First-principles data

crystal & system & method & remark & principal ⁶¹Ni hyperfine value (smallest in size) [MHz] & principal ⁶¹Ni hyperfine value (middle in size) [MHz] & principal ⁶¹Ni hyperfine value (largest in size) [MHz] & core-polarization part of the isotropic ⁶¹Ni hyperfine coupling [MHz] \\
\hline
sapphire (Al$_2$O$_3$) & Ni interstitial defect (Ni$_{\mathrm{i}}$), charge +3, spin 1/2, about Ci symmetry, nucleus: Ni with 6 O at 1.85 to 1.98 Å and 2 Al at 2.27 to 2.28 Å, part of the defect and with the most spin & HSE06 hybrid DFT & transition-metal guests' couplings missed their lab check; much of the isotropic part may be the PAW potential's error; the orbital term is left out, and may be large & -85.8 & 125 & 139 & 77.0 \\